[HSE06 band edges on the r2SCAN+rVV10 line-up] ferroelectric Pca2_1 Hf₀.₅Zr₀.₅O₂(001) film sandwiched between Ru(0001) electrodes under short-circuit conditions, ordered alloy, 8 cation layers thick, Ru (hcp) strained to the film's in-plane lattice, single-domain state, abrupt interfaces, polarization zero at cubic fluorite (remark: this method missed its lab check; the electrode is strained by up to 5.9%): electron injection barrier at the electrode from which the polarization points away = 2.56 eV, electron barrier height for polarization directed toward the interface = 2.77 eV, p-type SBH (polarization away from the interface) = 3.22 eV, Φp (P pointing toward the interface) = 3.01 eV
[r2SCAN ΔSCF on r2SCAN+rVV10 geometries] clean (100) surface of MgO, surface Mg atom (bonded to 5 O, and to N of the adsorbate; level with the adsorbate-free surface's top heavy atom) beside intact adsorbed aniline, adsorbed at an areal density of 0.71/nm² (remark: its calibration, in a metal, may not carry over): Mg 2p3/2 XPS peak position on a binding-energy scale zeroed at the adsorbate-free surface's vacuum level and calibrated with one measured line = 53.54 eV
[r2SCAN-D4//ωB97X-D3(BJ)] gaseous Co(CO)2(NO)(NCMe), name: (acetonitrile)dicarbonyl(nitrosyl)cobalt (remark: not checked against measurements): vertical IE = 7.36 eV, adiabatic ionisation energy = 7.24 eV
[a collision-limit estimate on ωB97M(2)//PBE0-D3(BJ)] the gas-phase reaction Ba(dmamp)2 → Ba(dmamp) + dmamp, dmamp: 1-dimethylamino-2-methyl-2-propoxo (remark: not checked against measurements): upper-bound log10 k(p→∞) at 200 °C, with k in s⁻¹ = -25.8, upper-bound log10 k(p→∞) at 300 °C, with k in s⁻¹ = -17.5, upper-bound log10 k(p→∞) at 400 °C, with k in s⁻¹ = -11.7
[r2SCAN ΔSCF] 4H-SiC (P63mc), B on C's site next to a vacancy of Si, 4H polytype, charge -3, on the Si site with 4 C at 1.88 to 1.89 Å and the C site with 4 Si at 1.88 to 1.90 Å, atom: B with 3 Si at 1.93 to 1.95 Å, part of the defect (remark: such values missed their lab check, which had only other elements): initial-state contribution to the B 1s core-level shift relative to substitutional B on the Si site in charge state -1 = -2.15 eV
[transition-state theory on RPBE//r2SCAN+rVV10] Si₀.₅Ge₀.₅(100) with coadsorbed OH (on every dimer Si) and H (on every dimer Ge) in an alternating-side pattern along the row, etch step (*Ge)(*GeH)(*Si)Si(OH) + H2O(g) + H2O(g) → (*Ge)(*Si)Si(OH)2 + *GeH2 + H2O(g) (H2O breaking the Si-Ge dimer bond, with a second H2O as the proton's relay), attack on the 2.46 Å bond of Si, initial distances to O, Si, Ge and Ge of 1.66, 2.36, 2.40 and 2.46 Å respectively, 1.22 nm² slab cell (remark: r2SCAN+rVV10 missed its lab check on barriers; a higher saddle may lie on the way; one random arrangement of the alloy): log base 10 of the per-second reaction rate constant of the adsorbed species at 25 °C = -10.6, log base 10 of the per-second reaction rate constant of the adsorbed species at 250 °C = -1.6, log base 10 of the per-second reaction rate constant of the adsorbed species at 600 °C = 3.1
[DD-r2SCAN] beta-Si₃N₄, silicon vacancy, μ_tot(q = 0) = 2 μB, μ_tot(q = -1) = 1 μB (remark: such values missed their lab check): lattice relaxation energy in charge state 0, starting from the relaxed structure of charge state -1 = 0.90 eV, Huang–Rhys factor S for relaxation in charge state 0 from the geometry of charge state -1 = 11, effective phonon energy ħΩ in charge state 0, along the 0/-1 configuration coordinate = 75 meV, lattice relaxation energy in charge state -1, starting from the relaxed structure of charge state 0 = 0.93 eV, Huang–Rhys factor S for relaxation in charge state -1 from the geometry of charge state 0 = 10, effective phonon energy ħΩ in charge state -1, along the 0/-1 configuration coordinate = 82 meV
[DFT-HSE06] baddeleyite (ZrO₂), germanium dopant on a zirconium site, μ_tot(q = +1) = 1 μB, μ_tot(q = 0) = 0 μB (remark: such barriers missed their lab check, and real ones can be far lower): classical activation energy for electron capture at charge +1, from the CC diagram = 2.30 eV
[ωB97M-V/SMD//B3LYP-D4] the aqueous cleavage of the Si-O bond of Si(OH)F2-OSiH3 (a cluster model of SiO2) by HF with HCl, 3 further explicit waters, etchant at 1 mol/L, its parts already together, associative path (remark: this method missed its lab check): largest free energy barrier at 25 °C measured from the reactants or any preceding minimum = 45.3 kJ mol⁻¹, log10 of the per-bond transition state theory rate in s⁻¹ at 25 °C with 1 M preformed etchant complex = 4.9
[r2SCAN ΔSCF on r2SCAN+rVV10 geometries] clean (111) surface of rhodium, Cl atom (bonded to Si) of intact adsorbed SiCl4, adsorbed at an areal density of 1.01/nm² (remark: not checked against measurements; at best metastable, as a reacted form is lower): Cl 2p3/2 CLS in the initial-state approximation, relative to Cl bonded to Si in gas-phase SiCl₄, after addition of the adsorbate-free slab's work function = 1.11 eV
[r2SCAN+rVV10 with HSE06 band edges] InP, fluorine dopant on a phosphorus site, chemical potentials referenced to the elemental phases (remark: not checked against measurements): formation energy with the Fermi level at midgap = -1.57 eV, most stable charge state with the Fermi level at midgap = 0.00 e
[r2SCAN ΔSCF on r2SCAN+rVV10 geometries] hydroxyl-covered monoclinic HfO₂(001) with a bridging OH density of 7.6 × 10¹⁴ cm⁻², surface O atom (bonded to 2 Hf, and to Hf of the adsorbate; 0.6 Å below the adsorbate-free surface's top heavy atom; one of 2 alike) beside the adsorbed product of the step O-H* + Hf(NMe2)4 → O-Hf(NMe2)3* + HNMe2, adsorbed at an areal density of 0.95/nm² (remark: its lab check passed, but had no case like this; the product may have lower forms): O 1s XPS peak position on a binding-energy scale zeroed at the adsorbate-free surface's vacuum level and calibrated with one measured line = 534.88 eV, XPS chemical shift of O 1s from the substrate component = -0.42 eV, O 1s core-level shift excluding final-state screening, relative to the same line of the substrate = -0.44 eV, relaxation contribution to the O 1s chemical shift with respect to the substrate peak = 0.02 eV
[HSE06-D3(BJ)//r2SCAN+rVV10] α-cristobalite SiO₂(101) surface with 2.4 trimethylsiloxy groups/nm² and 2.4 OH/nm², etch step (*O)Si(CH3)3 + H2O(g) → (*O)Si(CH3)2(OH) + CH4(g) (H2O replacing CH3), 1.63 nm² supercell (remark: not checked against measurements; includes a rearrangement after desorption): E_des of the gaseous product = -0.10 eV
[B2GP-PLYP-D3(BJ)//ωB97X-D3(BJ)] gas-phase dissociative ionization e⁻ + WOF4(NHMe2) → WOF3(NHMe2) + F⁺ + 2 e⁻ (remark: not checked against measurements): thermochemical onset at 0 K = 22.39 eV
[BEEF-vdW on rescaled rev-vdW-DF2 geometries] interstitial O in the subsurface of Si-terminated TaSi₂(101̄2), 1.0 O atoms/nm², lowest-energy site within 2.15 Å below the surface (remark: the same calculation in rev-vdW-DF2 missed its lab check on pure metals): ΔE_abs of O vs. gas-phase H₂O − H₂ (negative = exothermic) = 1.14 eV, relative energy (on-surface oxygen taken as zero) = 2.54 eV
[r2SCAN+rVV10] a single Hf adatom on graphene (remark: this method missed its lab check on barriers; assumes that the spin changes freely along the path; functionals disagree on its spin): ΔE_hop, easy direction = 0.380 eV
[ωB97X-D3(BJ)] gaseous Mo(CO)3(PF3), name: tricarbonyl(trifluorophosphine)molybdenum: shortest distance from the central molybdenum atom to a ligand carbon atom = 1.920 angstrom, max. central atom-ligand distance d(Mo-C) = 2.051 angstrom, distance between Mo and P = 2.331 angstrom, C-Mo-C bond angle = 87 deg, smallest C–Mo–P valence angle = 86 deg, ∠(C–Mo–P)_max = 171 deg
[DFT (LDA)] polar Pca2₁ phase of Hf₀.₅Zr₀.₅O₂ with 3.12 cat.% Mg and compensating vacancies on 1.56% of O sites, (111) thin film under -1% epitaxial strain, equal biaxial, one Zr₁₆Hf₁₅MgO₆₃ SQS supercell, single-domain, Cartesian 1 along the longest lattice vector of the polar cell, 3 along +P with fluorite as the zero of polarization (remark: not checked against measurements): elastic constant C11 = 415 GPa, elastic constant C22 = 402 GPa, elastic constant C33 = 389 GPa, elastic constant C23 = 140 GPa, elastic constant C13 = 140 GPa, elastic constant C12 = 174 GPa
[DFT-r2SCAN] near-interfacial O vacancy with incorporated hydrogen and fluorine in the all-amorphous SiO₂/InGaZnO₄ heterostructure (model no. 2), 0.5 angstroms inside the InGaZnO₄ (amorphous) from interface 2 (remark: one site in one model; the defect moves or rebonds away from this site; a lower structure may be missing; not checked against measurements): passivation energy relative to H₂ and F₂ molecular reservoirs (negative = exothermic), EF at midgap of amorphous InGaZnO₄ = -4.50 eV, passivation reaction energy (negative if exothermic) from HF (Fermi level at mid-gap of amorphous InGaZnO4) = -1.68 eV
[PBE0-D3(BJ)//ωB97X-D3(BJ)] gas-phase dissociative ionization e⁻ + AlMe2(StBu) → AlMe2 + StBu⁺ (rearranged) + 2 e⁻ (remark: not checked against measurements): thermochemical onset at 0 K = 10.15 eV
[ωB97M-V//ωB97X-D3(BJ)] gaseous IrF3Cl, name: chlorotrifluoroiridium (remark: not checked against measurements): vertical IE = 12.01 eV, vertical EA = 4.22 eV, adiabatic electron affinity Eea = 4.47 eV, vertical photodetachment energy of the anion = 4.73 eV
[DFT-r2SCAN] amorphous ternary oxide containing gallium and zinc in a mole ratio of 2 to 1, Zn atom (bonded to 4 O; 2.50 Å from the defect) at interstitial H (charge +1; as a hydroxyl; nearest metals Ga at 2.4 Å, Zn at 2.5 Å, Zn at 2.5 Å, Ga at 2.7 Å and Ga at 2.8 Å) (remark: such values missed their lab check; a learned potential made the glass): ⁶⁷Zn C_Q = 20.7 MHz, quadrupolar asymmetry = 0.78
[DFT-r2SCAN] ZrB2 (P6/mmm), Zr migration by the vacancy mechanism, self-diffusion (remark: not checked against measurements; activation energies built on it missed their lab check): in-plane migration barrier, (001) plane = 6.10 eV, upper-bound activation energy for migration in three dimensions = 8.30 eV
[r2SCAN + T-matrix and Boltzmann transport] zinc-blende BN, titanium dopant on a boron site, net charge +1 per defect, number density 1 x 10^20/cm^3, scattering by free charge carriers excluded (remark: this method missed its lab check on dopants that give free carriers): average mass-only phonon-defect scattering rate at 3 THz = 0.22 ns⁻¹, average mass-only phonon-defect scattering rate at 4 THz = 0.82 ns⁻¹, average mass-only phonon-defect scattering rate at 6 THz = 6.7 ns⁻¹, average mass-only phonon-defect scattering rate at 8 THz = 50 ns⁻¹, average mass-only phonon-defect scattering rate at 12 THz = 200 ns⁻¹, average mass-only phonon-defect scattering rate at 16 THz = 73 ns⁻¹
[a collision-limit estimate on PBE0-D3(BJ)] the gas-phase reaction AgCl(SMe2) → AgCl + Me2S (remark: not checked against measurements): upper-bound log10 k(p→∞) at 200 °C, with k in s⁻¹ = 2.7, upper-bound log10 k(p→∞) at 300 °C, with k in s⁻¹ = 5.3, upper-bound log10 k(p→∞) at 400 °C, with k in s⁻¹ = 7.0
[a mean-field microkinetic model on optB88-vdW//rev-vdW-DF2 (worse than guessing on published processes)] thermal ALD of IrSi on Si-terminated IrSi(011) (b < a < c setting) using IrCl₃ followed by SiH₂Cl₂, doses: 10 Pa for 2 s then 100 Pa for 10 s, with 5 s purges (remark: this model missed its lab check; growth from the precursor alone may be false; some by-products' volatility is assumed; saturation is unsure, as dense layers rebuild the surface; no growth of IrSi; that may be false, as this functional puts deposition too far uphill): net Ir atom uptake per ALD cycle at 100 °C = 0.00 atoms/nm², net Si atom uptake per ALD cycle at 100 °C = 0.00 atoms/nm²
[DFT-r2SCAN] regular O atom near the interface of HfO2/SiO2 on Si(001), 1.0 Å into the amorphous SiO2 from interface 1, the upper (001) face of Si against SiO2, total charge +1, reaction: H in a bond of the channel → H on the interface's O (remark: one path at one site in one model; not checked against measurements): Ea,rev = 1.12 eV
[rev-vdW-DF2] Ru(acac)(CO) adsorbed on Al-terminated RuAl(100), acac: acetylacetonate: q_ads (Bader) = -3.01 e, ΔΦ (after minus before adsorption) at one adsorbate per 1.61 nm² = 0.44 eV, highest harmonic wavenumber of the adsorbate = 3063 cm-1
[DFT-r2SCAN] diamond-cubic Ge (Fd-3m), N on Ge's site, net spin 0 μB at charge +1 and 1 μB at charge 0: offset ΔQ of the potential energy curve minima for charge states +1 and 0 = 0.76 amu^½ Å, largest shift in atomic position between the relaxed +1 and 0 charge states = 0.02 angstrom
[PBEsol + Boltzmann transport with a constant mean free path] Heusler InAg₂Li, structure optimized with r2SCAN (remark: not checked against measurements): transverse orbital magnetoresistance ratio averaged over three axes for field times mean free path of 100 T nm = 0.80 %, transverse orbital magnetoresistance ratio averaged over three axes for field times mean free path of 1000 T nm = 21 %, orbital magnetoresistance with field parallel to current (average of three axes, B times mean free path = 100 T nm) = 0.30 %, orbital magnetoresistance with field parallel to current (average of three axes, B times mean free path = 1000 T nm) = 9.6 %
[r2SCAN+rVV10] initially clean Cu(100) after adsorption of 11.8 H atoms per nm², 1.01 nm² supercell (remark: this method missed its lab check on level shifts): E_vac − EF = 4.79 eV, change in surface work function compared with the surface before modification = 0.19 eV
[r2SCAN-D4//PBE0-D3(BJ)] gas-phase reaction Ir(hfac)(C2H4)2 → Ir(C2H4)2 + hfac, hfac: hexafluoroacetylacetonato (remark: not checked against measurements): bond dissociation enthalpy, ΔH_298 = 395.1 kJ mol⁻¹